Calculations on PdPtSTe (space group R3m) with r2SCAN+D3(BJ) yield a volume of 19.8 Å³/atom.

With HSE06@PBE, we obtain for N substituting for O (site 2 of 4) in MgCdS2O8 (space group Amm2) (6.25% N) (remark: doubtful) a calculated widest gap near the Fermi level of 2.973 eV.